First-principles data

r²SCAN predicts that O6PbRhTe (P-31c, no. 163) has a formation energy of -1.10 eV per atom.
r2SCAN+rVV10 gives Br8Ge3Mg (R-3m, no. 166) a mean Bader basin volume (Mg) of 6.0 Å³, a mean Bader basin volume (Ge) of 17.5 Å³ and a mean Bader basin volume (Br) of 35.6 Å³.
r²SCAN predicts that Ta4Nb4Rh (I4/mmm) has a formation energy of -0.19 eV per atom.
r2SCAN+rVV10 gives recoil-free γ-ray resonance absorption by antimony-121 in Cs2LiSb2Sc (Ibam, no. 72) an isomer shift against InSb (Sb) of 1.24 mm/s, a quadrupole coupling (Sb) of -4.24 mm/s, a field gradient Vzz (Sb) of 9.67 ×10²¹ V/m² and a field gradient's asymmetry (Sb) of 0.25.